Computed values

PBEsol gives a neutral vacancy on the Au sublattice (site 2 of 3) in Au4Ca2Ga3Sn [P-4m2] (pure-element reservoirs, 30-atom supercell) (remark: doubtful: it relaxed to a cell whose proportions differ from the given one's by over 8%) an E_form of 1.08 eV.

B1WC predicts that a neutral vacancy on the La sublattice in CdCsLaTe3 [Cmcm] (supercell of 36 atoms) (remark: doubtful) has a calculated maximum bandgap in the neighbourhood of the Fermi energy of 0.670 eV.